{"compound": "Pd2Ni2GeSi", "space_group": "P4mm", "method": "PBEsol+SOC", "calculated E_gap [eV]": 0.00}
{"compound": "Cu2GeTe3", "space_group": "Imm2", "system": "-1.5% uniaxial strain along [001]", "method": "HISS", "calculated E_gap [eV]": 0.00}
{"compound": "AlCd2NaS4", "space_group": "I-42m, tetragonal", "method": "DD-RSH-CAM", "calculated E_gap [eV]": 3.79}
{"compound": "Ta5Pt3", "space_group": "Cmmm", "method": "HSE03", "calculated E_gap [eV]": 0.00}
{"compound": "Zn3HgMgSe5", "space_group": "R3m, rhombohedral", "method": "HSEsol", "calculated E_gap [eV]": 1.19}
{"compound": "HgMgNa2F6", "space_group": "R3, rhombohedral", "system": "[1-100] axis strained uniaxially by -0.5%", "method": "evGW0@r2SCAN", "calculated E_gap [eV]": 7.10}
{"compound": "Ag2W2NbTa3", "space_group": "Pmm2, orthorhombic", "system": "using the Ta3NbW2Ru2 cell parameters", "method": "HISS+SOC", "calculated E_gap [eV]": 0.00}
{"compound": "Mg4CsP3", "space_group": "P4/mmm, tetragonal", "method": "HSE06", "calculated E_gap [eV]": 2.04}
{"compound": "ZnNi2Sc2", "space_group": "Immm, orthorhombic", "method": "HISS", "calculated E_gap [eV]": 0.00}
{"compound": "InLi5O4", "space_group": "P2/m, monoclinic", "method": "HSE06", "calculated E_gap [eV]": 5.01}
{"compound": "Hg2SeS", "space_group": "C2/m, monoclinic", "method": "r2SCANh+SOC", "calculated E_gap [eV]": 0.89}
{"compound": "CdMg2O3", "space_group": "P-6m2, hexagonal", "method": "HSE06", "calculated E_gap [eV]": 2.40}
{"compound": "low-cristobalite AlPO4", "space_group": "C2221, orthorhombic", "method": "DD-r2SCANH", "calculated E_gap [eV]": 10.47, "experimental value": "AlPO4 (phase not stated): optical gap = 8.1 eV"}
{"compound": "Al3ScN4", "space_group": "Amm2, orthorhombic", "system": "under an applied pressure of 5 GPa", "method": "rev-vdW-DF2", "calculated E_gap [eV]": 2.87}
{"compound": "NiCo3", "space_group": "Pm-3m", "system": "on the lattice of MoCo3", "method": "LDA", "calculated E_gap [eV]": 0.00}
{"compound": "SnZnPAs", "space_group": "I212121, orthorhombic", "method": "rMS-RPBEl", "calculated E_gap [eV]": 0.55}